Computed values

According to DD-r²SCANH, Ba₃SrNb₂O₉ (P3̄m1, no. 164) ([0001], [112̄0] shear strain component = +6.75%) has a calculated band gap Eg of 5.1 eV.

At the SevenNet-l3i5 (machine-learned potential) level, CdMg2ZnS4 (P3m1) (P3m1 order with 20% unlike pairs) shows a V/N of 23 A^3/atom.